DFT results

At the PBEsol+DMFT level, manganese platinum oxide (MnPt3O8) (R-3m, no. 166) (remark: not the ground state) shows a largest lasting moment of a d shell in the paramagnet of 3.013 μB and a largest instantaneous moment of a d shell of 3.196 μB.

According to GGA-PBEsol, Se substituting for Te in Hf3Te (P1) (1 in 8) has a substitution energy of -0.80 eV.

At the AM05+SOC level, AlCNb2 MAX phase (P63/mmc, no. 194) shows a density of states within about 0.4 eV of the Fermi level of 0.374 states/eV per atom.

According to r²SCAN, the (10-10) surface of Mg3IrGa3Ge2 (P-62m) (17.7 Å film) has a mean distance to the nearest neighbour of 2.610 Å, a distance between the film's outermost nuclei of 16.03 Å and a shortest distance between two atoms of 2.533 Å.

According to HISS, an Ag_{Cu} center (site 1 of 3) in Ca-Cu-Al compound Ca4Cu3Al (Pmm2, no. 25) (substituted fraction x = 1/12) has a density of states within about 0.4 eV of the Fermi level of 0.515 states/eV per atom.

According to GGA-PBEsol, the (101) surface plane of Mg-Y-Ir compound MgY3Ir2 (P4/mmm, no. 123) (d_slab = 9.9 Å) has a surface energy of 1.56 J/m2.

According to WC, the (010) surface plane of Cd3Mg2STe4 (Cm, no. 8) (d_slab = 4.5 Å) has an ionization energy of 5.77 eV.

At the GGA-PBEsol level, the (101) surface plane of europium cobalt phosphide (EuCo2P2) (I4/mmm, no. 139) (d_slab = 10.6 Å) shows a work function of 4.68 eV.

At the PET-OMat-S (machine-learned potential) level, potassium iron selenide (KFe2Se3) (Cmcm, no. 63) shows a formation energy of -0.56 eV/atom.

According to r²SCAN, Pd6AlSn2 (P-62m) has a formation energy of -0.63 eV/atom.

According to HSE06, the (100) surface plane of SSe2Te2Zn5 (I-4m2, no. 119) (d_slab = 8.2 Å) has an ionization energy of 5.75 eV.

At the MGGAC level, Al10As8BiP (P-4) shows a hole mass (harmonic mean over directions) of 0.375 m_e.

At the r²SCAN level, a Hg_{Ag} center in Ag3AsO4 (silver arsenate) (P-43n, no. 218) (16.7% Hg substitution) shows a density of states within about 0.4 eV of the Fermi level of 0.115 states/eV per atom.

At the HSE06 level, the (11-20) surface of Zr4GeC2S (P-6m2) (8.4 Å film) (remark: doubtful: it includes the strain energy of another functional's geometry) shows a surface energy of 2.21 J/m2.

At the RPA@r²SCAN level, OSSi (I212121, no. 24) (remark: doubtful: the cell and its end members may not have kept one structure) shows an energy of mixing from SiS2 and SiO2 in the I-42d structure of 101.2 meV/atom.

According to GGA-PBEsol, a Ta_{Cu} center in calcium copper oxide (CaCuO2) (P4/mmm, no. 123) (substituted fraction x = 1/8) has a substitution energy of -3.69 eV.

At the HSE06 level, a Ga_{Si} center in iridium platinum silicide (IrPtSi4) (Fddd, no. 70) (substituted fraction x = 1/16) shows a substitution energy of 0.02 eV.

At the r²SCAN level, the (10-10) surface plane of Ca-Ir-Sn compound CaIrSn (P-62m, no. 189) (d_slab = 6.2 Å) shows a surface energy of 1.13 J/m2.

At the WC level, cadmium mercury arsenide (CdHg3As8) (C222, no. 21) (remark: doubtful: it includes the strain energy of another functional's geometry) shows an energy of mixing from CdAs2 and HgAs2 in the I4122 structure of 3.128 meV/atom.

At the r²SCAN level, a Sb_{Si} center (site 2 of 4) in C7Mo3Si4 (R3m, no. 160) (25% Sb substitution) shows a density of states within about 0.4 eV of the Fermi level of 0.375 states/eV per atom.

According to HSE06, the (10-10) surface plane of Ge2SiSn (P-3m1, no. 164) (7.1 Å slab, dangling bonds saturated with H) has a calculated band gap of 1.24 eV.

At the r²SCAN level, the (110) surface plane of Ta-Au compound TaAu5 (P4/mmm, no. 123) (d_slab = 6.2 Å) shows a mean distance to the nearest neighbour of 2.826 Å, a distance between the film's outermost nuclei of 4.230 Å and a shortest distance between two atoms of 2.739 Å.

At the r²SCAN+D3(BJ) level, a sheet of Sb6Se4Te5 (C2/m) (1 layer) shows a mean distance to the nearest neighbour of 2.881 Å, a height between the outermost atoms of 7.489 Å, a lattice constant a of 4.156 Å and a lattice constant b of 21.51 Å.

According to GGA-PBEsol, SSeZr3 (Cmcm, no. 63) has a bulk modulus of 89 GPa.